First-principles data

r²SCAN+U predicts that monoclinic O13Ti10 (C2/m, no. 12) has a theoretical direct band gap of 0.76 eV.
DFT-HSE06 gives MgCdGe2As4 (I-4) a theoretical direct band gap of 1.11 eV and a theoretical Eg (with SOC) of 1.05 eV.